DFT-PBEsol gives a (11-20) slab of MgYNi2Si2 (magnesium yttrium nickel silicide) (P-3m1) (film 6.0 angstroms in thickness) a surface energy of 1.7 J/m2.